| formula | symmetry | theory | remark | result |
|---|---|---|---|---|
| Mg4Sn3 | Immm | r²SCAN | - | N(EF) 0.35 per eV per atom |
| GdPoI | Pmmn | r²SCAN+rVV10 | - | DOS effective mass m*_DOS (holes) 1.3 m_e; valence band effective density of states Nv at 300 K 3.8e+19 cm^-3; VB1–VB2 splitting in the spin channel of the VBM 0.21 eV |
| Y4Ga3 | R-3 | r²SCAN | - | net spin moment 0.00 μB per atom |
| La3YAg2 | Pmc21 | r²SCAN | - | CIELAB lightness 83; a* value -2; CIE b* 7; CIE 1976 a,b chroma 7 |
| NdCuSb2 | P4/nmm | r²SCAN | - | occupation n_5d per Nd atom 2.3; centre of gravity of the occupied Nd 5d states with respect to the Fermi energy -2.63 eV; occupation n_3d per Cu atom 9.8; centre of gravity of the occupied Cu 3d states with respect to the Fermi energy -3.13 eV; occupation n_5s per Sb atom 1.6; centre of gravity of the occupied Sb 5s states with respect to the Fermi energy -9.56 eV |
| Np2H2I3Cl | P3m1 | HSE06 | - | theoretical minimum direct energy gap 2.57 eV |
| PuBrF | P4/nmm | r²SCAN+U | - | average Bader charge of Pu 1.61 e; average Bader charge of Br -0.77 e; average Bader charge of F -0.84 e |
| ZrGe2 (zirconium digermanide) | Cmcm | r²SCAN | - | ρ × λ (worst axis) 55.0 ×10⁻¹⁶ Ω m² |
| Pr4NdN5 | I4 | r²SCAN shifted to the HSE06 gap | 4f levels left out | theoretical absorption onset energy minus bandgap 0.01 eV; lowest photon energy with direct absorption coefficient α_dir ≥ 10 μm⁻¹ 1.26 eV; direct contribution to the absorption coefficient at 589 nm 26 per μm; ideal solar cell efficiency for a 0.5 μm thick absorber with direct absorption only 21.3 % |
| CaPtGeO6 | P-31c | r²SCAN | - | mh* (ab plane) 1.0 m_e |
| CuTi6N4 | Cmcm | r²SCAN | - | interband ε2 at 3 eV 11; interband ε2 at 5 eV 6.8 |
| Ca4Ti3SnSi4O20 | P-1 | r²SCAN shifted to the HSE06 gap | - | lowest photon energy with direct absorption coefficient α_dir ≥ 1 μm⁻¹ 5.09 eV; theoretical absorption onset energy minus bandgap 0.14 eV; lowest photon energy with direct absorption coefficient α_dir ≥ 10 μm⁻¹ 5.27 eV; direct contribution to the absorption coefficient at 589 nm 0.00 per μm; ideal solar cell efficiency for a 0.5 μm thick absorber with direct absorption only 0.0 % |
| Sc3Pd4Sn4 | Immm | r²SCAN | - | average Bader charge of Sc 1.57 e; average Bader charge of Pd -0.85 e; average Bader charge of Sn -0.33 e |
| Ce6Mg23Sb | Fm-3m | r²SCAN | - | occupation n_5p per Sb atom 3.7; centre of gravity of the occupied Sb 5p states with respect to the Fermi energy -2.37 eV |
| Zr2TaRu | Imm2 | r²SCAN | - | ρ × λ (worst axis) 21.2 ×10⁻¹⁶ Ω m² |
| Y2Cu5Ga5 | Pmmm | r²SCAN | - | interband ε2 at 0.5 eV 47; interband ε2 at 0.75 eV 30; interband ε2 at 1 eV 26; interband ε2 at 1.25 eV 25; interband ε2 at 1.5 eV 26; interband ε2 at 2 eV 21 |
| TaNiZn | P-62m | r²SCAN | - | nearest-neighbour bond length d(Ni–Zn) 2.48 Å; nearest-neighbour bond length d(Ta–Ni) 2.64 Å |
| LaMg11Rh | C2/m | r²SCAN | - | hyperbolic window width 0.00 eV; avg. Im ε_inter for λ from 800 to 2500 nm 49 |
| C12H13CdNO6S2 | P21 | r²SCAN+rVV10 | - | conduction-band effective mass 7.10 m_e |
| Y2FeAl3 | P63/mmc | r²SCAN | - | EFG tensor eigenvalue Vzz for Y 4.66 ×10²¹ V/m²; yttrium electric field gradient (EFG) asymmetry parameter 0.03; EFG tensor eigenvalue Vzz for Fe -2.74 ×10²¹ V/m²; iron electric field gradient (EFG) asymmetry parameter 0.07; EFG tensor eigenvalue Vzz for Al -1.72 ×10²¹ V/m²; aluminum electric field gradient (EFG) asymmetry parameter 0.60 |
| SrAgIn2 | Cmcm | r²SCAN | - | hyperbolic window width 0.00 eV; avg. Im ε_inter for λ from 800 to 2500 nm 37 |
| LiZrCoGe | F-43m | HSE06 | - | theoretical electronic band gap 1.72 eV |
| FeNb4C2S4 | P2/m | r²SCAN | - | maximum integrated spin magnetization within an atomic sphere 3.17 μ_B |
| RbNaInBr3 | P21/m | r²SCAN+rVV10 | - | nearest-neighbour bond length d(Na–Br) 2.81 Å; nearest-neighbour bond length d(In–Br) 2.88 Å; nearest-neighbour bond length d(Rb–Br) 3.41 Å |
| Ca2Cu3AuAs4 | P-4m2 | r²SCAN | - | ρ × λ (worst axis) 53.6 ×10⁻¹⁶ Ω m² |
| Na2Pb3PuSe6 | C2/m | r²SCAN+rVV10 | - | net spin moment 0.00 μB per atom |
| Hf2ZrIr3 | Cmmm | r²SCAN | - | hyperbolic window width 0.00 eV; avg. Im ε_inter for λ from 800 to 2500 nm 35 |
| Zr2CoCu | P21/m | r²SCAN | - | modulus of elasticity in shear 34.5 GPa; Young's modulus of elasticity 94.8 GPa; ν 0.37; density ρ 7.50 g/cm3; inverse volume compressibility 123 GPa; universal anisotropy 3.3 |
| FrKNaSb | P-3m1 | r²SCAN+rVV10 | - | mean atomic volume 42.1 Å³ per atom |
| Cs2Li2ZrTe4 | C222 | r²SCAN + SOC | - | spin splitting of the valence band 6 meV; coefficient α of the SOC-induced valence-band spin splitting 0.16 eV Å; CB spin splitting 4 meV |
| Cu3Co3Te2O12 | I213 | r²SCAN+U | - | nearest-neighbour bond length d(Cu–O) 1.92 Å; nearest-neighbour bond length d(Te–O) 1.93 Å; nearest-neighbour bond length d(Co–O) 2.05 Å |
| Sr2SiS8O28 | P21/c | r²SCAN | - | density of states effective mass for electrons 0.76 m_e; electron effective density of states (Nc) at 300 K 1.7e+19 cm^-3; energy offset of the second conduction band from the first 0.35 eV; effective mass of a hole (m*h) 13 m_e; DOS effective mass m*_DOS (holes) 13 m_e; valence band effective density of states Nv at 300 K 1.2e+21 cm^-3 |